DFT results

r2SCAN meta-GGA predicts that NaLiBa$_2$Sb$_2$ in P$\bar{6}$2m, #189 (remark: doubtful: it includes the strain energy of another functional's geometry) has an E$_{form}$ of -1.1 eV per atom.

PBEsol+D3(BJ) gives Ga$_3$NPAs in Imm2, #44 (remark: doubtful: it includes the strain energy of another functional's geometry) an E$_{form}$ of -0.3 eV per atom.

rev-vdW-DF2 gives ordered In$_{0.5}$Ga$_{0.5}$O in P4mm, #99 an E$_{form}$ of -1.2 eV per atom.

r2SCAN meta-GGA predicts that WP in P$\bar{6}$m2, #187 has an E$_{form}$ of -0.4 eV per atom.

r2SCAN meta-GGA predicts that InPO$_3$ in R3m, #160 (remark: doubtful: it includes the strain energy of another functional's geometry) has an E$_{form}$ of -1.8 eV per atom.

DFT-LDA predicts that BaFe$_2$ZrO$_6$ in R3, #146 (remark: doubtful: it includes the strain energy of another functional's geometry) has an E$_{form}$ of -2.5 eV per atom.

PBE+U predicts that Ca$_4$Ni$_9$O$_{17}$ in C2, #5 has an E$_{form}$ of -1.6 eV per atom.

DFT-LDA predicts that In2SbAl2As5 in R3m (remark: doubtful: it includes the strain energy of another functional's geometry) has an E$_{form}$ of -0.1 eV per atom.

DFT-LDA gives SrGa2Sn2 in Imm2 (remark: doubtful: it includes the strain energy of another functional's geometry) an E$_{form}$ of -0.3 eV per atom.

WC gives PtAs$_2$O$_6$ in P$\bar{3}$1m, #162 an E$_{form}$ of -0.8 eV per atom.

DFT-LDA predicts that CoCu$_2$Al in P2/m, #10 (remark: doubtful: it includes the strain energy of another functional's geometry) has an E$_{form}$ of -0.2 eV per atom.

DFT (PBEsol) gives NbP in P$\bar{6}$m2, #187 an E$_{form}$ of -1.1 eV per atom.